Calculated properties

crystal; symmetry; theory; bandgap calculated with spin–orbit coupling (SOC) [eV]
GaPtNiMn; F4̄3m, No. 216; r2SCAN; 0.00
AuAg₄Y₅; P4/mmm, No. 123; r2SCAN; 0.00